Calculated properties

B2GP-PLYP-D3(BJ)//ωB97X-D3(BJ) predicts that the gas-phase ion-pair formation e⁻ + GeMe3(Me-amd) → GeMe3⁺ + Me-amd⁻ + e⁻ (Me-amd: N,N'-dimethylacetamidinato) (remark: not checked against measurements) has a thermodynamic threshold energy at 0 K of 8.03 eV.

ωB97M-V//ωB97X-D3(BJ) predicts that the gas-phase dissociative ionization e⁻ + POI2 → POI + I⁺ + 2 e⁻ (remark: not checked against measurements) has a thermodynamic threshold energy at 0 K of 10.78 eV.